First-principles data

r²SCAN gives Bi2FeAlO6 [R3] (+3% biaxial strain in the (0001) plane) (remark: not the ground state) a largest local magnetic moment (spin contribution) of 4.096 Bohr magnetons and a direction-averaged in-plane stress σ$_{ip}$ (positive for tension) of 9.582 GPa.
r2SCAN+rVV10 gives hexagonal Hf$_{2}$Nb$_{3}$N$_{5}$ (hafnium niobium nitride) [P$\bar{6}$m2] (remark: doubtful: it includes the strain energy of another functional's geometry) an E$_{form}$ of -1.43 eV atom⁻¹.